At the HSE06 level, the (110) surface of NiWO4 [P2/c] (ending in O over O, from the bulk band edges) shows an ionization potential of 9.22 eV.
According to r²SCAN, the (100) face of Ru2Si3 [Pbcn] (outermost layer a half layer of Si, subsurface Si and Ru, from the bulk band edges) has an ionization potential of 4.92 eV.